Simulation summary

AuSbSe (Pm); r2SCAN meta-GGA; R(450 nm) 59 %; R(550 nm) 60 %; R(633 nm) 62 %; R(650 nm) 63 %